dangling bond on a silicon atom with two Si and one O nearest neighbors, in the vicinity of the SiO₂/Si(001) interface, 1.2 Å into the Si from interface 1, total charge 0, reaction: Si-H + HCl → Si-Cl + H2 by r2SCAN (remark: one path at one site in one model; not checked against measurements) -> reverse barrier 2.26 eV